Calculated properties

Ba3SnO (barium tin oxide) (space group P63/mmc)
functional: HSEsol
net magnetic moment: 0.0 μB per atom

silicon monoselenide (SiSe) (space group Cmcm)
functional: rev-vdW-DF2
net magnetic moment: 0.0 μB per atom

TiAlGe (space group Cmcm)
functional: DFT-r2SCAN
net magnetic moment: 0.0 μB per atom

ordered ScTe0.5Se0.5 (space group R3m)
functional: DFT-r2SCAN
net magnetic moment: 0.0 μB per atom

lithium metaborate (LiBO2) (space group Pnma)
functional: DFT-r2SCAN
net magnetic moment: 0.0 μB per atom

ScZr5Be2B10 (scandium zirconium beryllium boride) (space group Amm2)
functional: DFT-r2SCAN
net magnetic moment: 0.0 μB per atom

Cs2TeSe2 (space group Cmc21)
functional: r2SCAN+rVV10
net magnetic moment: 0.0 μB per atom

Hf6CN5 (space group C2/m)
functional: DFT-r2SCAN
net magnetic moment: 0.0 μB per atom

trifluorosulfonium tetrafluoroborate ((SF3)(BF4)) (space group I23)
functional: HSE06+D3
net magnetic moment: 0.0 μB per atom

RaSnSeS2 (space group Pnma)
functional: HSE06+D3
net magnetic moment: 0.0 μB per atom

TeO2 (space group P212121)
functional: r2SCAN+D4
net magnetic moment: 0.0 μB per atom

TaVO5 (space group Pnma)
functional: r2SCAN+D4
net magnetic moment: 0.0 μB per atom

BiSb2Te4 (space group R-3m)
functional: vdW-DF-cx
net magnetic moment: 0.0 μB per atom

DyHS (space group P-6m2)
functional: r2SCAN+rVV10
remark: 4f moments left out
net magnetic moment: 0.0 μB per atom

Sn4As3Se (space group I4/mmm)
functional: DFT-r2SCAN
net magnetic moment: 0.0 μB per atom

tetragonal zircon bismuth vanadate
functional: DFT-r2SCAN
net magnetic moment: 0.0 μB per atom

La4Zn2O (space group I4/mmm)
functional: DFT-r2SCAN
net magnetic moment: 0.0 μB per atom

TbInF4 (terbium indium fluoride) (space group P3m1)
functional: DFT-r2SCAN
remark: 4f moments left out
net magnetic moment: 0.0 μB per atom

GeO(SeO3) (space group Pnma)
functional: r2SCAN+D4
net magnetic moment: 0.0 μB per atom

YSiI (space group P-3m1)
functional: DFT-r2SCAN
net magnetic moment: 0.0 μB per atom

CsAsO3 (space group Pna21)
functional: DFT-r2SCAN
net magnetic moment: 0.0 μB per atom

ordered Mg0.5Zn0.5Se (space group P-4m2)
functional: r2SCAN+rVV10
net magnetic moment: 0.0 μB per atom

LuBiCl6 (lutetium bismuth chloride) (space group C2)
functional: DFT-PBEsol
net magnetic moment: 0.0 μB per atom

Tl3Sc3Te2Se4 (space group C2/m)
functional: DFT-r2SCAN
net magnetic moment: 0.0 μB per atom